Simulation summary

SiGe (P63/mmc)
functional: revPBE
remark: doubtful
DOS within ~0.2 eV of E$_{F}$: 0.347 states/eV per atom

body-centered cubic ruthenium
functional: LDA (VWN)
DOS within ~0.2 eV of E$_{F}$: 1.875 states/eV per atom
average band velocity magnitude at E$_{F}$: 3.812 10⁵ m/s

SnReS$_{2}$Se$_{2}$ (P3m1, trigonal)
functional: rev-vdW-DF2
DOS within ~0.2 eV of E$_{F}$: 0.509 states/eV per atom

Fe$_{3}$CoNi (Fmm2, orthorhombic), -3.6% biaxial strain in the (100) plane
functional: PBEsol
remark: doubtful
DOS within ~0.2 eV of E$_{F}$: 0.972 states/eV per atom